Computed values

Ti3Ni4 (R-3), r2SCAN structure | r2SCAN + Boltzmann transport with a constant mean free path (remark: not checked against measurements) | relative resistivity change in a transverse magnetic field (orbital effect, averaged over three axes, B times mean free path of 100 T nm) 2.9 % | relative resistivity change in a transverse magnetic field (orbital effect, averaged over three axes, B times mean free path of 1000 T nm) 62 % | orbital magnetoresistance with field parallel to current (average of three axes, B times mean free path = 100 T nm) 1.7 % | orbital magnetoresistance with field parallel to current (average of three axes, B times mean free path = 1000 T nm) 31 %
the transition state of the gas-phase reaction Ru(chd)(CO)2 + Si(OH)(CH3)(OSiH3)2 → RuH(OSi(CH3)(OSiH3)2)(chd)(CO)2, singlet path; second reactant: a molecular model of a silanol beside a methyl; surface modeled: a low-k organosilicate; chd: 1,3-cyclohexadiene | ωB97X-D3(BJ) | H···O separation in the bond undergoing cleavage 1.48 Å | Mayer bond order of the breaking H–O bond 0.20 | Ru-H distance (forming bond) 1.60 Å | Mayer bond order of the incipient Ru···H bond 0.61 | Ru-O distance (forming bond) 2.17 Å | Mayer bond order of the incipient Ru···O bond 0.42
bare Co(0001), Si atom (bonded to 2 N and 2 C) of intact adsorbed SiMe2(NMe2)2, coverage 1.19 per nm² | RPBE ΔSCF on r2SCAN+rVV10 geometries (remark: not checked against measurements; the hole is probably overscreened in this small cell) | core-level Si 2p3/2 binding-energy shift (relative to Si bonded to 2 N and 2 C in gaseous SiMe2(NMe2)2, after adding the adsorbate-free surface's work function) 0.72 eV
SiH₃/Mo(111) | rev-vdW-DF2 (remark: this method missed its lab check) | E_form using SiH₄ gas and H₂ gas as references -2.60 eV
gas-phase reaction NH3 + cyclo[OSiH2OSiH2OSiH2] → NH2SiH2OSiH2OSiH2OH, second reactant: a molecular model of a siloxane ring of three Si; surface modeled: silica | CCSD(T)//ωB97X-D3(BJ) (remark: not checked against measurements) | heat of reaction ΔH at 298 K 23.9 kJ mol⁻¹
Si(OH)₂(OSiH₃)(CH₂CH₂CH₃) + HF → SiF(OH)₂(CH₂CH₂CH₃) + SiH₃(OH) (in water), undissociated solutes at 1 mol L⁻¹ in pure water, no explicit solvent molecules | r2SCAN-D4/SMD//B3LYP-D4 (remark: checked against only a few measurements; the continuum hydrates HF too weakly) | change in Gibbs energy on reaction at 25 °C -35.3 kJ mol⁻¹
RhO(MeCp) adsorbed on Rh(211) | RPBE//rev-vdW-DF2 (remark: the same calculation in rev-vdW-DF2 missed its lab check) | formation energy (reference phases: Rh(s), CH₄(g), H₂O(g), H₂(g)) 7.20 eV
an extra Ge atom in amorphous InGaZnO4, charge +4, Fermi level at mid-gap, mean over cells' lowest sites | HSE06 on r2SCAN geometries (remark: not checked against measurements; a learned potential made the glass) | solution energy relative to a free Ge atom -8.56 eV
tetragonal ZrO₂ in P42/nmc with La at 6.25% and Al at 6.25% of the cation sites and O vacancies at 3.12% of the O sites for charge neutrality, unstressed, disorder represented by a single Zr₂₈La₂Al₂O₆₂ quasirandom cell | LDA (remark: not checked against measurements; the tetragonal cell is distorted, and is tetragonal only on average) | calculated electronic band gap (counting any defect levels) 3.82 eV
clean RuAl(110) slab, C atom (in C5MoO5; bonded to O and Mo, and to 2 Ru of the surface; one of 2 alike) of reacted Mo(CO)6 (split into C5MoO5 (on Al and Ru) and CO (on Al and Ru)), surface coverage 1.00 nm⁻² | r2SCAN ΔSCF on r2SCAN+rVV10 geometries (remark: not checked against measurements; other products may be lower) | chemical shift ΔEb of the C 1s photoelectron line after adding the work function of the surface without adsorbates, taking C attached to O and Mo in gas-phase Mo hexacarbonyl as zero -3.42 eV | initial-state part of the C 1s shift (relative to C bonded to O and Mo in gaseous hexacarbonylmolybdenum, after adding the adsorbate-free surface's work function) -0.39 eV | final-state (screening) part of the C 1s shift (relative to C bonded to O and Mo in gaseous hexacarbonylmolybdenum, after adding the adsorbate-free surface's work function) -3.03 eV
hydroxylated monoclinic HfO2(001), with 7.6 bridging OH per nm², reaction O-H* + InMe3 → O-InMe2* + CH4 (first ligand exchange), simulation box cross-sectional area: 1.06 nm2 | r2SCAN+rVV10 | slab HOMO energy vs. vacuum after reaction (any gas-phase product removed) -6.10 eV | post-reaction slab LUMO (vs. vacuum, any volatile product removed) -2.23 eV | change in outward dipole moment per cell from the pre-reaction to the post-reaction surface (any gaseous product removed) 0.05 e Å
zinc-blende ZnSe, titanium incorporated on the zinc sublattice | G0W0 from r2SCAN + r2SCAN relaxation energies (remark: less sure for a partly filled d or f shell; the host's gap may be too narrow; not converged with the cell's size; not checked against measurements) | transition level ε(+1/+2) measured from the VBM 0.92 eV
Zr-doped ZnO (P63mc, 6.25% of Zn sites substituted, 2.6×10²¹ cm⁻³), neutral dopants in a periodic supercell, undoped r2SCAN lattice parameters, without SOC | LAK on r2SCAN geometries (remark: the same calculation in HSE06 missed its lab check) | c-axis optical effective mass of the undoped host at the same electron density in the rigid-band approximation 0.669 m_e | basal-plane (⊥ c) electron conductivity mass of the pristine host under equivalent rigid-band n-type doping 0.711 m_e
4H-SiC, carbon interstitial, most stable geometry for each charge state | HSE06 (remark: not checked against measurements) | formation energy relative to the unstrained crystal at -1.5% hydrostatic volume strain, charge +1, Fermi energy at the valence band edge 259 meV | formation energy relative to the unstrained crystal at +1.5% hydrostatic volume strain, charge +1, Fermi energy at the valence band edge -252 meV | formation energy at -2% (001) biaxial strain relative to the unstrained crystal, charge state +1, Fermi level at the valence band maximum 707 meV | formation energy at +2% (001) biaxial strain relative to the unstrained crystal, charge state +1, Fermi level at the valence band maximum -546 meV | change in defect formation energy at -1% strain under uniaxial stress along [100] for charge state +1, most favorable orientation, Fermi level at the VBM 127 meV | change in defect formation energy at +1% strain under uniaxial stress along [100] for charge state +1, most favorable orientation, Fermi level at the VBM -170 meV
gaseous SiCl, name: chlorosilylidyne radical | B2GP-PLYP-D3(BJ)//ωB97X-D3(BJ) | adiabatic ionisation energy 7.28 eV | EA_ad 1.16 eV
gas-phase electron-impact dissociative ionization AlHBr₂ + e⁻ → H⁺ + AlBr₂ + 2e⁻ | r2SCAN-D4//ωB97X-D3(BJ) (remark: not checked against measurements) | thermodynamic threshold (T = 0 K) 16.91 eV